DFT results

crystal, system, method, remark, result
"transfer of one hydrogen atom from NH3* to the surface, leaving NH2*, on Mo(110) initially covered with 2.3 Cp rings/nm²", supercell area of 1.75 nm², harmonic transition-state theory on optB88-vdW//rev-vdW-DF2, the same calculation in rev-vdW-DF2 missed its lab check on clean surfaces' barriers, "decadic logarithm of the forward rate coefficient in s⁻¹ at 200 °C 6.7; decadic logarithm of the forward rate coefficient in s⁻¹ at 300 °C 7.7; decadic logarithm of the forward rate coefficient in s⁻¹ at 400 °C 8.5; common logarithm of the rate constant of the back reaction in s⁻¹ per site, at 300 °C and unit coverages -0.6"
AlH(CH3)2* + CoCl2* -> AlH(CH3)2Cl* + CoCl* on Al/Co-terminated CoAl (110), -, harmonic transition-state theory on r2SCAN+rVV10//rev-vdW-DF2, "the same calculation in rev-vdW-DF2 missed its lab check on barriers; the energy of spin polarization is rev-vdW-DF2's; the program warned about an electronic state; close to its periodic image, so may depend on the cell's size; may be too high, as its change with spin is borrowed; only an estimate, as no saddle converged; the slab's lower magnetic state isn't used; further bonds break past the saddle", "log10 of the forward rate constant in site⁻¹ s⁻¹ at 200 °C and unit coverages 8.5; log10 of the forward rate constant in site⁻¹ s⁻¹ at 300 °C and unit coverages 9.1; log10 of the forward rate constant in site⁻¹ s⁻¹ at 400 °C and unit coverages 9.4; common logarithm of the rate constant of the back reaction in s⁻¹ per site, at 300 °C and unit coverages 10.0"